Simulation summary

Pb5SnSSe5 [No. 1], neutral S-on-Se antisite (site 3 of 5), 36-atom cell / HSE / average outward movement of the atoms coordinating the defect site: -0.048 Å / largest atomic shift in the host crystal: 0.114 Å
Sr2InSn [No. 225], neutral vacancy on the Sr sublattice, 32-atom cell / r²SCAN / average outward movement of the atoms coordinating the defect site: -0.841 Å / largest atomic shift in the host crystal: 1.417 Å
TaWMo2C4 [No. 156], neutral vacancy on the Ta sublattice, 32-atom cell / r²SCAN / average outward movement of the atoms coordinating the defect site: 0.084 Å / largest atomic shift in the host crystal: 0.100 Å
RhAg3Zn4 [No. 123], neutral Zn-on-Ag antisite (14-fold site), 32-atom cell / r²SCAN / average outward movement of the atoms coordinating the defect site: -0.026 Å / largest atomic shift in the host crystal: 0.255 Å
GaAl3B2P6 [No. 5], neutral vacancy on the Al sublattice (site 1 of 3), 36-atom cell / r²SCAN / average outward movement of the atoms coordinating the defect site: -0.207 Å / largest atomic shift in the host crystal: 0.409 Å
Cs2SrCdAs2 [No. 115], neutral As-on-Cd antisite, 48-atom cell / HSE / average outward movement of the atoms coordinating the defect site: 0.195 Å / largest atomic shift in the host crystal: 0.563 Å
In2Ga2PSb3 [No. 8], neutral P-on-Sb antisite (site 6 of 6), 48-atom cell / r²SCAN / average outward movement of the atoms coordinating the defect site: -0.204 Å / largest atomic shift in the host crystal: 0.248 Å
MgRh4Al3 [No. 123], neutral vacancy on the Mg sublattice, 32-atom cell / r²SCAN / average outward movement of the atoms coordinating the defect site: -0.040 Å / largest atomic shift in the host crystal: 0.040 Å
GeSi5 [No. 146], neutral Ge-on-Si antisite (site 6 of 6), 48-atom cell / GGA-PBEsol / average outward movement of the atoms coordinating the defect site: 0.036 Å / largest atomic shift in the host crystal: 0.037 Å
Ba2ScTaO6 [No. 123], neutral vacancy on the O sublattice (next to 2 Ta), 40-atom cell / r²SCAN / average outward movement of the atoms coordinating the defect site: 0.000 Å / largest atomic shift in the host crystal: 0.033 Å
Pb6S3Se2Te [P-3m1], neutral Te-on-Se antisite, 36-atom cell / HSE / average outward movement of the atoms coordinating the defect site: 0.100 Å / largest atomic shift in the host crystal: 0.104 Å
Pb2HfTiO6 [No. 8], neutral vacancy on the Pb sublattice (site 2 of 2), 30-atom cell / r²SCAN / average outward movement of the atoms coordinating the defect site: 0.283 Å / largest atomic shift in the host crystal: 0.366 Å